Computed values

Compound; Case; Method; Remark; Average Cl-Zn bond length to the surface before the kick [Å]; pre-recoil Bader charge Q_B of the Cl that receives the kick [e]; Mean Bader charge ⟨q_Zn⟩ of its bonding partners before the recoil [e]
HCl-dosed clean amorphous InGaZnO4, 0.9 HCl/nm²; recoil ejection of Cl from the surface, Cl knocked outward at 0° to the surface normal, no atom higher, 2 Cl-Zn bonds to the substrate, 1.16 nm² supercell at 0 K; r2SCAN; a learned potential made the glass; 2.36; -0.62; 1.27